PBEsol gives the (100) gallium antimonide surface in No. 119 (8.2 Å thick) a density of states within about 0.2 eV of the Fermi level of 0.387 states/eV per atom.

LDA predicts that NiAs-type NiBi in P63/mmc has a density of states within about 0.2 eV of the Fermi level of 0.629 states/eV per atom and a mean Fermi velocity of 5.967 10⁵ m/s.